DFT results

1. V2MoCo9 (P-3m1, trigonal): r2SCAN+rVV10 volume per atom 10.7 Å^3/atom
2. Ga2Te5 (I4/m, tetragonal), +1.5% uniaxial strain along [100]: LDA strain energy per atom 0.986 meV per atom, uniaxial stress (+ tensile, − compressive) 0.696 GPa
3. CsBaBr3 (I4/mcm): LDA (remark: doubtful) hole eff. mass (directional harmonic avg.) 1.685 m₀
4. In4GeSb2Se (I-42m, tetragonal): PBEsol volume per atom 32.0 Å^3/atom
5. Mg2SiGePSb3 (P1): PET-OMAD-S (machine-learned potential) bulk elastic modulus 48 GPa
6. Ag2Cu5Al (I4/mmm, tetragonal), on the lattice of Ag2Zn5Al: PBEsol N(E) within ~0.2 eV of EF 0.275 states/eV per atom
7. Cu3Ni3Sn2 (Fmmm, orthorhombic), +3% biaxial strain in the (100) plane, other dimensions held: WC N(E) within ~0.2 eV of EF 0.611 states/eV per atom
8. ZrCl3Br (Pmn21, orthorhombic), on the lattice of SnCl3Br: r2SCAN+D3(BJ) (remark: without LO-TO splitting) highest-frequency Γ mode without LO–TO splitting 418 1/cm
9. Cs2RbTlCl4 (I4/mmm, tetragonal), +2% uniaxial strain along [001]: LDA (remark: without LO-TO splitting) highest-frequency Γ mode without LO–TO splitting 153 1/cm
10. Sn3Si7 (I-4m2), -1.5% uniaxial strain along [110]: SevenNet-l3i5 (machine-learned potential) strain energy per atom 1.166 meV per atom, uniaxial stress (+ tensile, − compressive) -1.000 GPa
11. Li6S2Se (I4/mmm, tetragonal): PBEsol+D3 calculated band gap 2.98 eV
12. kesterite-type Cu2ZnSnSe4, at 6 GPa: r2SCAN ΔV/V -7.450 %